DFT results

HSE06 hybrid DFT predicts that monoclinic ZrO₂ (P21/c) with compensating vacancies on 1.56% of the O sites and 6.25 cat.% Y successively filling adjacent cation planes perpendicular to the b axis of the polar phase (relaxed lattice, Zr₃₀Y₂O₆₃ simulation cell) (remark: not checked against measurements) has a calculated bandgap energy (counting any defect levels) of 5.16 eV.
HSE06 on r2SCAN+rVV10 geometries predicts that HfO₂ + 18.8 at.% Fe (cation basis), orthorhombic Pbca, antipolar, with 4.69% of O sites empty to balance the dopant charge (no applied stress, one SQS realization with cell contents Hf₂₆Fe₆O₆₁) (remark: not checked against measurements) has a calculated bandgap energy (counting any defect levels) of 3.38 eV.
HSE06 on r2SCAN+rVV10 geometries predicts that Lu-doped wurtzite GaN with Lu on 8.33% of cation sites ((0001) thin film under +2% biaxial strain, one quasirandom Ga₄₄Lu₄N₄₈ supercell) (remark: this method missed its lab check) has a calculated bandgap energy (counting any defect levels) of 2.96 eV.
HSE06 on r2SCAN+rVV10 geometries predicts that La,Ga-codoped m-Hf₀.₅Zr₀.₅O₂ (P21/c), 3.12% La and 3.12% Ga per cation site, compensating V_O on 1.56% of O sites (no applied stress, one SQS realization with cell contents Hf₁₅Zr₁₅LaGaO₆₃) (remark: not checked against measurements) has a calculated bandgap energy (counting any defect levels) of 5.00 eV.
HSE06 on r2SCAN+rVV10 geometries gives Be-doped wurtzite ZnO with Be on 8.33% of cation sites ((0001) thin film under -2% biaxial strain, one quasirandom Zn₄₄Be₄O₄₈ supercell) (remark: this method missed its lab check) a calculated bandgap energy (counting any defect levels) of 2.79 eV.
HSE06 on r2SCAN+rVV10 geometries gives orthorhombic antipolar HfO₂ (space group No. 61, Pbca) containing lanthanum on 12.5% and tantalum on 12.5% of its cation sites (no applied stress, one SQS realization with cell contents Hf₂₄La₄Ta₄O₆₄) (remark: not checked against measurements) a calculated bandgap energy (counting any defect levels) of 4.79 eV.
HSE06 hybrid DFT gives P42/nmc-phase HfO₂ with 12.5% Gd and 6.25% Ge cation substitution, compensated by vacancies on 3.12% of the O sites (no applied stress, one SQS realization with cell contents Hf₂₆Gd₄Ge₂O₆₂) (remark: not checked against measurements; the tetragonal cell is distorted, and is tetragonal only on average; 4f levels left out) a calculated bandgap energy (counting any defect levels) of 5.87 eV.
HSE06 on r2SCAN+rVV10 geometries predicts that Mg-Sn co-doped h-BN-like AlN (4.17% Mg, 4.17% Sn of cation sites), constrained to be planar (no applied stress, one SQS realization with cell contents Al₄₄Mg₂Sn₂N₄₈) (remark: this method missed its lab check) has a calculated bandgap energy (counting any defect levels) of 4.04 eV.
HSE06 on r2SCAN+rVV10 geometries predicts that TiO₂:Ge (rutile, 1 Ge_Ti in 8 f.u.) ((110) epitaxial film at a biaxial misfit strain of -2%, C2/m phase) (remark: not checked against measurements; for one orientation of the dopants) has a calculated bandgap energy of 3.55 eV.
HSE06 on r2SCAN+rVV10 geometries predicts that polar orthorhombic (Pca21) Hf₀.₅Zr₀.₅O₂ with Ge on 6.25% of the cation sites ((111) thin film under -2% biaxial strain, one quasirandom Hf₁₅Zr₁₅Ge₂O₆₄ supercell) (remark: not checked against measurements) has a calculated bandgap energy (counting any defect levels) of 5.57 eV.
HSE06 on r2SCAN+rVV10 geometries gives Ga-doped wurtzite Al₀.₇₅Sc₀.₂₅N with Ga on 16.7% of cation sites ((0001)-oriented film at +2% biaxial strain, single Al₂₈Sc₁₂Ga₈N₄₈ special quasirandom structure, lowest unconstrained polarization-switching path found for 48 formula units) a calculated bandgap energy (at the transition state) of 3.90 eV.
DFT-LDA predicts that monoclinic P21/c ZrO₂ (on a (101) polar-phase template at +3% epitaxial strain, each phase in its own minimum-energy orientation) (remark: not checked against measurements) has a calculated bandgap energy of 4.04 eV.